[r2SCAN] Sm8HfPd7Sb16 (space group I-4m2): shear modulus = 32 GPa, Young's modulus = 83 GPa
[r2SCAN] Ti2W2C3 (space group R-3m): shear modulus = 172 GPa, Young's modulus = 433 GPa
[r2SCAN+rVV10] SrAu2Bi4 (space group P42/mnm): shear modulus = 10 GPa, Young's modulus = 29 GPa
[r2SCAN+U] lithium manganese(II) phosphate (LiMnPO4) (space group Pnma): shear modulus = 46 GPa, Young's modulus = 119 GPa
[r2SCAN] Fe3Ga3Si2 (space group P-1): shear modulus = 64 GPa, Young's modulus = 165 GPa
[r2SCAN+rVV10] Zr3Cd3N (space group Fd-3m): shear modulus = 66 GPa, Young's modulus = 169 GPa
[r2SCAN+rVV10] La3MgN (space group Pm-3m): shear modulus = 36 GPa, Young's modulus = 90 GPa
[r2SCAN+rVV10] Tl2Cu2GeSe4 (space group Ibam): shear modulus = 15 GPa, Young's modulus = 40 GPa